First-principles data

We ran PET-MAD-S 1.6 (machine-learned potential) on rhombohedral TiNb₄C₂N₃ [R3̄m] and found that its single-crystal elastic constant C44 is 157.9 GPa.

When InN (ε_biax = -1.5% in the (0001) plane) is calculated with GFN1-xTB (tight binding), the total energy per atom referenced to zero strain is 3.295 meV atom⁻¹ and the average of the two in-plane principal stresses (tension taken as positive) is -2.045 GPa.

When orthorhombic ordered TaSi₀.₅Ge₀.₅ [Pmmm] is calculated with DFT (PBEsol), the cell volume per atom is 15.9 Å^3/atom.

We ran DFT-LDA on cubic NiHg₄ [Im3̄m] and found that its density of states within about 0.2 eV of the Fermi energy is 0.260 states/eV per atom.